Computed values

manganese tetraboride in Immm, #71, spin-parallel state | HSE06 | total magnetic moment per atom: 0.14 Bohr magnetons per atom
Fe3N8 in R-3m, spins up-up-down | PBEsol | total magnetic moment per atom: 0.10 Bohr magnetons per atom
RuCo2Ni in Cm, #8, +4.5% biaxial strain in (010), no Poisson relaxation | r2SCAN | total magnetic moment per atom: 1.31 Bohr magnetons per atom
LiY2RuO6 in C2/m, #12 | HSE06 | total magnetic moment per atom: 0.30 Bohr magnetons per atom
SrCuTeO6 in P312, #149 | r2SCAN | total magnetic moment per atom: 0.11 Bohr magnetons per atom
GdY3Lu4O12 in Pm, #6 | HSE06 | total magnetic moment per atom: 0.35 Bohr magnetons per atom
plutonium monoselenide in Pm-3m, #221 | MS0 | total magnetic moment per atom: 3.00 Bohr magnetons per atom
CoHgF2 in R-3m, #166, noncollinear tetrahedral spin configuration | LDA | total magnetic moment per atom: 0.00 Bohr magnetons per atom
MnWCo3 in Cc, #9, at the lattice parameters of TaWCo3 | r2SCAN | total magnetic moment per atom: 1.37 Bohr magnetons per atom
Nb2VMn3 in P6_3/mmc, #194, spin-parallel state | r2SCAN (remark: doubtful) | total magnetic moment per atom: 0.70 Bohr magnetons per atom
Co4PdCu in P-6, #174, under uniaxial strain of +1.6% in the [11-20] direction, other dimensions fixed | PBEsol | total magnetic moment per atom: 1.20 Bohr magnetons per atom
Mn3ZnC2 in P6_3/mmc, #194, FM state | HSE06 | total magnetic moment per atom: 1.45 Bohr magnetons per atom